## monoclinic AuBr2ClK2Rb2 (P2/m, #10)
vdW-DF3-opt2 results
formation energy: -1.58 eV per atom

## Pb3Nb2O8 (R-3m)
r²SCAN results
formation energy: -2.15 eV per atom

## Mn3CuAl4 (Pmmm)
DFT-LDA results
density of states within about 0.2 eV of the Fermi level: 0.857 states/eV per atom
spin polarisation near the Fermi level: -53.69 %
largest spin moment on one atom: 1.766 μB

## monoclinic HfPt2Se5Te (Cm, #8)
HSE results
calculated band gap: 1.01 eV